When Cd4HgS4Se (space group Imm2) is calculated with HSE, the volume is 26.3 Å³/atom.
When a freestanding sheet of HMnCl3 (space group #2) (2 layers thick) is calculated with HSE (remark: not the ground state), the magnetic moment is 1.00 μB/atom.